Computed values

Q: What does G0W0 from r2SCAN give for GaGe2 (I41/amd)?
A: The G0W0 electron lifetime at 2 eV is 10.4 fs, the G₀W₀ IMFP for 2 eV electrons is 6.4 nm, the G₀W₀ IMFP for 5 eV electrons is 2.2 nm, the hot-hole lifetime at 2 eV (G0W0) is 2.9 fs and the hole IMFP at 2 eV (G0W0) is 1.8 nm.